Calculated properties

| Compound | Space group | Case | Functional | Remark | Result | experimental value |
|---|---|---|---|---|---|---|
| tetragonal niobium(IV) bromide | I4₁22 | spin-restricted | r²SCAN+rVV10 | - | ρ 4.84 g/cc; atomisation energy per atom 3.54 eV/atom | NbBr4 (orthorhombic): density 4.77 g/cm³ (X-ray density) |
| tetragonal Co₂FeP | I4̄ | - | r2SCAN | - | magnetic moment per atom 1.21 μB/atom | - |
| hexagonal RbCsS | P6₃/mmc | - | HSEsol | - | magnetic moment per atom 0.00 μB/atom | - |
| monoclinic BeBaAs₂ | P2₁/m | - | PBE | - | magnetic moment per atom 0.00 μB/atom | - |
| triclinic AgNa₂I₄ | P1̄ | - | r2SCAN | - | average volume per atom 34.6 Å^3/atom | - |
| orthorhombic silver tetrabromomercurate(II) | Cmmm | - | PBEsol | - | E_form -0.34 eV/atom | - |
| Pr2O2Se | P-3m1 | - | HSE06 | 4f levels left out | computed min. direct gap 3.68 eV | - |
| YRe2B2 | Fddd | - | r2SCAN | - | E_form -0.32 eV/atom | - |